Simulation summary

N2* dissociation into 2 N* on the Al/Ni-terminated NiAl(110) surface; RPBE//rev-vdW-DF2 (remark: the reactant is unbound in this method, so this means little); activation energy (E_a) relative to the adsorbed reactant state: 2.43 eV